{"compound": "LaAlO3", "space_group": "Imma", "method": "MS-PBEl", "remark": "doubtful: it includes the strain energy of another functional's geometry", "formation energy from the elements [eV atom⁻¹]": -3.31, "expt.": "La2Al2O6 (R-3c): formation enthalpy = -3588 kJ/mol, or -3.7185 eV/atom (298 K)"}
{"compound": "HfAuZn2", "space_group": "F-43m", "method": "PBEsol", "remark": "without LO-TO splitting", "ω_max(Γ) [cm-1]": 164}